DFT results

compound & space group & system & functional & result \\
\hline
Fe6Co5Ni & Pmmm & - & PBE & a-axis lattice constant 2.855 angstrom; b lattice parameter 5.691 angstrom; lattice constant c 8.511 angstrom; theoretical density 8.268 g cm⁻³; mean distance to the closest neighbouring atom 2.460 angstrom; shortest Co–neighbor distance in the first coordination shell 2.456 angstrom \\
Bi$_2$SbGaTe$_6$ & Cm & +0.75% biaxial strain in the (100) plane & rev-vdW-DF2 & a-axis lattice constant 20.31 angstrom; b lattice parameter 4.319 angstrom; lattice constant c 7.546 angstrom; theoretical density 6.974 g cm⁻³; mean distance to the closest neighbouring atom 2.968 angstrom; shortest Sb–neighbor distance in the first coordination shell 2.980 angstrom \\